Task: estimate the r2SCAN result for the (1 0 1) face of tetragonal Ba$_2$BiO$_4$ [I4/mmm].
Answer: surface energy 0.45 J/m2